[r2SCAN+rVV10] pyrochlore Nb2Hg2O7: density = 8.14 g/cm³, energy above competing phases = -18 meV/atom, cohesive energy = 5.23 eV/atom
[r²SCAN] Sc11Cu12LaSr12Se36 (C2/m, #12): density = 5.29 g/cm³, energy above competing phases = 5 meV/atom, cohesive energy = 4.58 eV/atom
[r²SCAN] Ti2Ba3O7 (Fmm2, #42): density = 5.96 g/cm³, energy above competing phases = 5 meV/atom, cohesive energy = 6.28 eV/atom
[revTPSS] θ-Al2Cu (I4/mcm, #140): density = 4.51 g/cm³, states at Fermi level = 0.34 per eV per atom; vs expt.: density 4.27 g/cm³ (θ)